Ta at a (20-21)[1-210] STGB in hcp Ru, solute in place of Ru, solute density per area 1.39 nm⁻² | PBEsol + Landauer transport (remark: the same calculation in r2SCAN missed its lab check on pure metals' clean boundaries; may not be converged) | Δγ<sub>GB</sub> (specific resistance change from the clean GB): 0.078 fΩ m² | specific resistance: 0.550 fΩ m² | mean electron reflection probability: 45.1 % | Landauer conductance per unit area: 0.8203 ×10¹⁵ S/m²
GaAs (F-43m) with C on 3.12% of the As sites (6.9×10²⁰ cm⁻³), periodic array of neutral dopants, at the undoped r2SCAN lattice, no spin-orbit coupling | HSE06 on r2SCAN geometries (remark: not checked against measurements) | Fermi-surface band velocity as a fraction of the undoped band's, corrected for folding by the dopant superlattice: 0.98 | unfolded-band spectral weight at k<sub>F</sub>: 96 % | contribution of carbon orbitals to the band on the Fermi surface (FS): 1.3 % | pre-doping band weight on the replaced atom at E<sub>F</sub>: 2.3 %
pristine TiN(100), reaction Si(nPr)Cl3 → Si(nPr)Cl2* + Cl* (Si(nPr)Cl3 = trichloro(propyl)silane), simulation cell cross-section 1.16 nm² | RPBE//r2SCAN+rVV10 (remark: not checked against measurements) | ΔE, separated reactants → adsorbed products: -0.11 eV
TiN(001)/a-Al<sub>2</sub>O<sub>3</sub>/TiN(001) (+5.2 O/nm²), Al atom (bonded to 5 O at 1.73 to 2.16 Å; 3.9 Å into the amorphous Al2O3 from the electrode's outer plane) in a stack | PBEsol ΔSCF on r2SCAN geometries (remark: atoms' shifts narrowly missed their lab check; one small model of the interface; the stack has a lower, rebuilt form; the shift's zero is unsure by a few tenths of an eV; the frozen core made Al's shifts 12% off in test molecules) | Al 2p core-level shift with respect to the mean binding energy in a-Al<sub>2</sub>O<sub>3</sub> 3–5.5 Å from the metal: 0.21 eV | Al 2p BE shift excluding final-state screening, referenced to the mean line of the amorphous Al<sub>2</sub>O<sub>3</sub> region 3 to 5.5 Å from the metal: 0.23 eV | total minus initial-state Al 2p core-level shift (both relative to the mean line in amorphous Al<sub>2</sub>O<sub>3</sub> at 3 to 5.5 Å from the metal): -0.02 eV
clean Ir(111), ordered monolayer of the carboxylic acid C19H38O2 (R-COOH → RCOO* + ½ H2, R = octadecyl), grafting density 5.24 molecules/nm², 1 per simulation cell | BEEF-vdW on rev-vdW-DF2 geometries (remark: not checked against measurements) | bare-substrate work function: 5.72 eV
gas-phase reaction Bi(OiPr)3 → Bi(OH)(OiPr)2 + propene | transition-state theory on PBE0-D3(BJ) (remark: not checked against measurements) | log10 k<sub>uni</sub> (s⁻¹) in the high-pressure limit at 200 °C: -12.6 | log10 k<sub>uni</sub> (s⁻¹) in the high-pressure limit at 300 °C: -7.9 | log10 k<sub>uni</sub> (s⁻¹) in the high-pressure limit at 400 °C: -4.5
amorphous indium gallium zinc oxide with an atomic ratio of In:Ga:Zn = 2:1:3, O atom (bonded to 1 In and 3 Zn; 3.01 Å from the defect) at interstitial H (charge -1; as a hydroxyl; nearest metals Zn at 2.5 Å, Zn at 2.6 Å, In at 2.7 Å, In at 2.9 Å and Zn at 2.9 Å) | DFT (r2SCAN) (remark: such values missed their lab check; a learned potential made the glass; it may ionize in a larger cell; metals trap two of the electrons, and in HSE06 such forms are almost never as stable as charge +1) | ¹⁷O quadrupolar coupling constant C_Q: 3.84 MHz | η<sub>Q</sub>: 0.73
Sm-doped antipolar orthorhombic Pbca Hf<sub>0.5</sub>Zr<sub>0.5</sub>O<sub>2</sub> with 18.8% Sm on the cation sites and 4.69% charge-compensating O vacancies on the O sites, stress-free, Hf<sub>13</sub>Zr<sub>13</sub>Sm<sub>6</sub>O<sub>61</sub> SQS supercell, one configuration | r2SCAN+rVV10 (remark: the antipolar phase is strongly distorted) | O effective coordination number: 3.4 | d<sub>mean</sub>(O), bond length: 2.160 angstrom
the gas-phase dissociative ionization e⁻ + Mo(NtBu)Me2 → Mo(NtBu)Me⁺ + CH3 + 2 e⁻ | B2GP-PLYP-D3(BJ)//ωB97X-D3(BJ) (remark: not checked against measurements; spin-contaminated) | thermodynamic energy threshold E<sub>thr</sub> at 0 K: 8.95 eV
gaseous Se(NMe2)⁺, singlet, cation of: (dimethylamido)selenium | B2GP-PLYP-D3(BJ)//ωB97X-D3(BJ) | triplet energy relative to the singlet (without ZPE): 0.53 eV
the gas-phase dissociative ionization e⁻ + InH2(NHtBu) → InH(NHtBu) + H⁺ + 2 e⁻ | PBE0-D3(BJ)//ωB97X-D3(BJ) (remark: not checked against measurements) | thermodynamic energy threshold E<sub>thr</sub> at 0 K: 16.55 eV
CuAl2 in I4/mcm, O trapped at a vacancy of Al, O next to 3 Al | DFT (r2SCAN) | O LVM energy (lowest of 3 modes, fixed host): 36 meV | energy quantum of the second-highest of the three localised oxygen vibrations with the host held fixed: 65 meV | vibrational quantum hν of O in a rigid host (stiffest of three modes): 71 meV
glassy GeS<sub>2</sub>, reaction S-S + HF → S-F + H-S of one molecule with one S-S bond, at one 2.02 Å bond picked for a low product and as typical, with the attacked S bonded to 1 S and 1 Ge, and the leaving S to 1 S and 1 Ge at an angle of 105° to the bond | r2SCAN on r2SCAN+rVV10 geometries (remark: the same calculation in r2SCAN+rVV10 missed its lab check on reaction energies; a learned potential made the glass) | E(product) − E(empty glass) − E(free molecule): 0.99 eV
zinc blende Si<sub>0.5</sub>Ge<sub>0.5</sub>, Zn<sub>i</sub> defect, an ordered alloy, charge 0, atom: Zn with 4 Si at 2.47 Å and 6 Ge at 2.82 to 2.84 Å, part of the defect | r2SCAN ΔSCF (remark: such values missed their lab check, which had only other elements; one k-point can split like atoms by about 0.3 eV) | Zn 2p core-level shift with respect to Zn_Si in the -2 charge state: 1.45 eV | Zn 2p initial-state CLS vs. Zn_Si (q = -2): 1.53 eV | core-hole screening contribution to the Zn 2p binding-energy shift with respect to substitutional Zn_Si with charge -2: -0.08 eV
CH<sub>3</sub>-terminated amorphous SiO<sub>2</sub> (4.1 Si-CH<sub>3</sub> nm⁻²), C atom (in a molecule with no bond to the surface; bonded to 3 F and C; one of 2 alike) of intact adsorbed hexafluoroacetylacetone (enol), surface concentration Γ = 0.69 nm⁻² | r2SCAN ΔSCF on r2SCAN+rVV10 geometries (remark: its lab check passed, but had no case like this; one small patch, and a learned potential made the glass; at best metastable, as a reacted form is lower) | C 1s XPS binding energy referred to the vacuum level of the surface before adsorption and calibrated to a single measured peak: 297.58 eV
an O vacancy near the interface of amorphous Al2O3 on amorphous SiO2, 1.4 Å into the amorphous SiO2 from interface 2, at a site bonded to 1 Al + 1 Si, Fermi level at the VBM of amorphous Al2O3, against O2 molecules | DFT (r2SCAN) (remark: one site in one model; not checked against measurements) | formation energy of the +2 charge state: 1.09 eV
CH<sub>3</sub>CHOH(ads) → CH<sub>3</sub>CHO(ads) + H(ads) on the W(110) surface | rev-vdW-DF2 (remark: this method missed its lab check) | energy barrier for the surface reaction from the adsorbed initial state: 0.52 eV
otherwise H-terminated Si(001)-2×1, band of the umbrella of CH3 bonded to Si (one mode per cell) at the reacting site after the step SiH3CH3(g) → SiH2CH3* + H* (at the two atoms of one dimer (bare Ge and bare Ge)), supercell cross-section 2.4 nm² | r2SCAN+rVV10 (remark: the product may have lower forms) | harmonic vibrational frequency: 1261 cm-1 | harmonic frequency of the deuterated isotopologue (D replacing H): 990 cm-1
alpha-Al<sub>2</sub>O<sub>3</sub> in #167, Mo<sub>Al</sub> defect, charge +3, atom: O with 1 Mo at 1.83 Å and 3 Al at 1.94 to 2.15 Å, 1.8 Å from the defect | PBEsol ΔSCF on r2SCAN geometries (remark: such values missed their lab check) | O 1s binding energy shift with respect to the pristine bulk: 2.07 eV
4H-SiC, V_Si, 4H polytype, Si(h) site, q = +2, no phonon-carrier scattering, defect concentration 1×10²⁰ cm⁻³, directionally averaged | r2SCAN + T-matrix and Boltzmann transport (remark: this method missed its lab check on dopants that give free carriers; the defect's scattering is probably a little low; the change in the bonds probably reaches beyond the atoms calculated; a lower structure may have been missed; this charge state may not be the stable one; sensitive to a small gap between the defect's levels) | lattice thermal conductivity κ<sub>L</sub> at 200 K: 214 W m⁻¹ K⁻¹ | lattice thermal conductivity κ<sub>L</sub> at 400 K: 108 W m⁻¹ K⁻¹ | lattice thermal conductivity κ<sub>L</sub> at 600 K: 77.7 W m⁻¹ K⁻¹
the reaction SiI2OCH3* → CH3O* + SiI2* on Si-terminated NbSi2(10-12) | r2SCAN+rVV10//rev-vdW-DF2 (remark: the same calculation in rev-vdW-DF2 missed its lab check) | energy barrier for the surface reaction from the adsorbed initial state: 0.29 eV
PtSi(011) slab with one F atom substituted at the Pt site 4.0 Å below its Si-terminated surface, lattice parameters b < a < c, F moves off the lattice site on relaxation | rev-vdW-DF2 | F z-coordinate relative to the top atoms of the clean slab (positive towards vacuum): -3.94 angstrom | displacement Δr of F from its nominal lattice site: 1.07 angstrom | distance from the fluorine atom to its nearest silicon neighbor: 1.83 angstrom | net Bader charge of F: -0.95 e | largest shift in a host atom's position: 0.25 angstrom
ZrPdGe in #62, after r2SCAN structural relaxation, unit cell with b < a < c | r2SCAN + spin-orbit coupling + Boltzmann transport with a constant mean free path (remark: the same calculation in r2SCAN missed its lab check; its Fermi surface is small, so slight doping could change this greatly) | ordinary low-field Hall coefficient R<sub>H</sub> for B ∥ a at 295 K (negative for electrons): -293 ×10⁻¹⁰ m³/C | ordinary Hall coefficient for B ∥ b and ω<sub>cτ</sub> ≪ 1 at 295 K (R<sub>H</sub> < 0 for electrons): 98.7 ×10⁻¹⁰ m³/C | 295 K low-field ordinary Hall coefficient (B along c, electrons negative, holes positive): 93.6 ×10⁻¹⁰ m³/C | ordinary ⟨R<sub>H</sub>⟩ (295 K, B → 0, orientation average): -33.5 ×10⁻¹⁰ m³/C
amorphous HfO2 with 6.7 OH per nm², reaction O-H* + Hf(NEtMe)4 → O-Hf(NEtMe)3* + HNEtMe (Hf(NEtMe)4 = tetrakis(ethylmethylamido)hafnium) at a full inhibitor layer of bis(dimethylamino)dimethylsilane (bound by SiMe2(NMe2)2 + H* → SiC4H12N* + C2H7N; 1.7 per nm²), less one molecule per cell,, 1.19 nm² cell, gas at 10 Pa | transition-state theory on optB88-vdW//r2SCAN+rVV10 (remark: not checked against measurements; one patch of a glass that a learned potential made; other bonds change too; with estimated vibrations) | log10(k_−1/s⁻¹) for the reverse step at 250 °C: 12.9 | log10 of the reactive sticking probability at 250 °C: 0.0